| formula | symmetry | functional | remark | net spin moment [μ_B/atom] |
|---|---|---|---|---|
| Cs2CaS2 | #166 | r²SCAN+rVV10 | - | 0.00 |
| Mn2FeAsO8 | #65 | r²SCAN+U | - | 0.00 |
| YB2C2 | #140 | DFT (r2SCAN) | - | 0.00 |
| K2CuFeBr6 | P21/c | r²SCAN+rVV10 | - | 0.00 |
| WO3 | #167 | DFT (r2SCAN) | - | 0.00 |
| MgMn6Si6 | #191 | DFT (r2SCAN) | - | 0.00 |
| CuBr2 | #12 | DFT (r2SCAN) | - | 0.00 |
| Li2BeBr4 | #121 | DFT-PBE | - | 0.00 |
| TiSeI | #156 | r²SCAN+rVV10 | the magnetic order is undecided | 0.33 |
| Ta2VC2 | R-3m | DFT-PBE | - | 0.00 |
| KBaSn4 | #164 | DFT (r2SCAN) | - | 0.00 |
| Nd2Cd4Sb2As3 | #166 | DFT (r2SCAN) | 4f moments left out | 0.00 |
| Mg3Fe2O4(OH)4 | #164 | r²SCAN+rVV10 | - | 0.00 |
| RbGdS2 | #166 | r²SCAN+rVV10 | - | 0.00 |
| Sc3Hg4C | #71 | DFT (r2SCAN) | - | 0.12 |
| K2TlVS4 | #121 | DFT (r2SCAN) | - | 0.00 |
| K2HgBr4 | #227 | DFT (r2SCAN) | - | 0.00 |
| CaNiSi | #62 | DFT-PBE | - | 0.00 |
| Mn2TiNbO6 | R3 | DFT (r2SCAN) | - | 0.10 |
| LuThPt2 | #2 | DFT (r2SCAN) | - | 0.00 |
| K3Fe5S9 | #164 | r²SCAN+rVV10 | - | 0.00 |
| RhTi3Te5 | #160 | r²SCAN+rVV10 | - | 0.00 |
| ThOF2 | #165 | DFT (r2SCAN) | - | 0.00 |
| Rh5Ir4B | #187 | DFT (r2SCAN) | - | 0.00 |
| Na2MgSnS4 | #121 | DFT (r2SCAN) | - | 0.00 |
| HF | #36 | DFT-PBE | - | 0.00 |
| Na4Ni3TeO8 | R-3m | DFT (r2SCAN) | the magnetic order is undecided | 0.00 |
| CdIn4I6 | #128 | r²SCAN+rVV10 | - | 0.00 |
| CsAu3Te2 | #164 | HSEsol | - | 0.00 |
| Li3LaAs2 | #164 | DFT (r2SCAN) | - | 0.00 |
| CdAl2SeS3 | R-3m | DFT (r2SCAN) | - | 0.00 |
| Li2O | #189 | DFT (r2SCAN) | - | 0.00 |